Computed values

compound; space group; case; functional; remark; result; experiment
substrate-free film of 4 cation layers cut parallel to (110) from crystalline GeO2 of the α-PbO2 structure type (Pbcn); -; indexed on a 4.3 × 5.3 × 4.8 Å cell, with 2 H2O taken up on each face per 33 Å² cell; PBEsol on r²SCAN+rVV10 geometries; the same calculation in r2SCAN+rVV10 missed its lab check; "surface formation energy (mean of both faces, relative to the crystal and free H2O at 0 K) -0.55 J/m²; ΔE_ads per H2O vs. the bare slab (exothermic if negative) -1.880 eV"; -
a free-standing (-101) film of 8 cation layers cut from monoclinic (P21/c) HfO2; -; with 3 H2O taken up on each face per 35 Å² cell; one-shot HSE06 on r²SCAN+rVV10 orbitals and geometries; the same calculation in r2SCAN+rVV10 missed its lab check; surface formation energy (mean of both faces, relative to the crystal and free H2O at 0 K) -0.21 J/m²; -
freestanding (111) film of cubic-phase CeO2 (fluorite, space group Fm-3m) with a thickness of 5 cation layers; -; with 2 × (O added as a peroxide) on each face per 51 Å² cell; one-shot HSE06 on r²SCAN+rVV10 orbitals and geometries; not checked against measurements; "surface formation energy (mean of both faces, relative to the crystal and free O2 at 0 K) 1.14 J/m²; energy with respect to fluorite-type bulk (Fm-3m) and isolated O2 molecules at 0 K 362.7 meV per cation; E_ads per O bound as peroxide (vs. bare film + O2, negative if favorable) 0.535 eV; ionization potential change ΔI compared with the bare slab (bulk valence band top to vacuum level, both faces averaged) 0.81 eV"; -
WSi2 (tungsten silicide); -; (4 3 -1) surface, C11b structure, unreconstructed, vicinal to (110), third lowest-energy edge termination in PBEsol at midway chemical potentials, whose least coordinated atom is W with 5 neighbours, with 1 fewer Si atom per period than the crystal and its terraces would have; RPBE on rescaled PBEsol geometries; not checked against measurements; surface formation energy (chemical potentials midway between the pure elements' limits) 2.51 J/m²; -
isolated slab with 8 metal-atom layers built from bulk P42/nmc Hf0.5Zr0.5O2 in the (112) orientation; -; indexed on a 3.6 × 3.6 × 5.2 Å cell, Hf and Zr in alternate planes, with 5 H2O taken up on each face per 37 Å² cell; r²SCAN on r²SCAN+rVV10 geometries; "the same calculation in r2SCAN+rVV10 missed its lab check; it may have no barrier to the lower form; only metastable"; surface formation energy (mean of both faces, relative to the crystal and free H2O at 0 K) -0.82 J/m²; -
unsupported ultrathin film of rutile-phase TiO2 (P42/mnm) consisting of 6 cation planes parallel to (100); -; 2×2 cell, with 1 × (O replaced by 2 Cl) on each face per 54 Å² cell; r²SCAN on r²SCAN+rVV10 geometries; not checked against measurements; "surface formation energy (mean of both faces, relative to the crystal and free HCl and H2O at 0 K) 0.72 J/m²; reaction energy relative to the bare film per O replaced by 2 Cl, consuming HCl and releasing H2O (negative if favorable) -0.662 eV; unsigned vacuum potential jump ΔV_vac between opposite faces 0.01 eV"; -
a free-standing (001) film of 6 cation layers cut from θ (C2/m) Al2O3; -; indexed on a 11.8 × 2.9 × 5.6 Å cell, bare; one-shot HSE06 on r²SCAN+rVV10 orbitals and geometries; not checked against measurements; "surface formation energy (mean of both faces) 1.90 J/m²; energy above bulk α (corundum, R-3c) 382.8 meV per cation"; -
antipolar Pbca ZrO2 (211) slab in vacuum (5 cation layers); -; indexed on a 10.1 × 5.3 × 5.1 Å cell, with 4 × (O replaced by NH) on each face per 91 Å² cell; PBEsol on r²SCAN+rVV10 geometries; not checked against measurements; "surface formation energy (mean of both faces, relative to the crystal and free NH3 and H2O at 0 K) 1.89 J/m²; formation energy relative to bulk monoclinic P21/c and gas-phase NH3 and H2O at 0 K 577.2 meV per cation; total energy of the corresponding bulk phase relative to the bulk m-phase (P21/c) 41.0 meV per cation; reaction energy ΔE per replacement of O with NH on the pristine film, consuming NH3 and releasing H2O (negative if favourable) 0.986 eV"; -
hexagonal Co; P63/mmc, no. 194; (0 1 -1 10) surface, unreconstructed, vicinal to (0001); DFT (PBEsol); not checked against measurements; surface formation energy 2.77 J/m²; -
cubic Ni; Fm-3m, no. 225; (132) slab, unreconstructed, vicinal to (111); RPBE on rescaled PBEsol geometries; not checked against measurements; surface formation energy 2.04 J/m²; Ni (Fm-3m): mean surface energy 1.9 J/m²
Pt; Fm-3m; (112) surface, unreconstructed, vicinal to (111); LDA on rescaled PBEsol geometries; not checked against measurements; surface formation energy 2.25 J/m²; Pt (Fm-3m): mean surface energy 2.28 J/m² (polycrystal)
a free-standing (110) film of 10 cation layers cut from rock salt (Fm-3m) AlN; -; 2×2 cell, with 5 H2O taken up on each face per 46 Å² cell; r²SCAN on r²SCAN+rVV10 geometries; the same calculation in r2SCAN+rVV10 missed its lab check; "surface formation energy (mean of both faces, relative to the crystal and free H2O at 0 K) -2.77 J/m²; ΔE_ads per H2O vs. the bare slab (exothermic if negative) -3.625 eV"; -
free-standing (01-11) La2O3 slab (hexagonal, P-3m1) comprising 6 cation layers; -; indexed on a 3.9 × 3.9 × 6.1 Å cell, 2×1 cell, with 3 NH3 taken up on each face per 55 Å² cell; LDA on r²SCAN+rVV10 geometries; not checked against measurements; "surface formation energy (mean of both faces, relative to the crystal and free NH3 at 0 K) 0.12 J/m²; excess energy over bulk hexagonal (P-3m1) and gas-phase NH3 at 0 K 33.5 meV per cation; ΔE_ads per NH3 vs. the bare slab (exothermic if negative) -0.840 eV"; -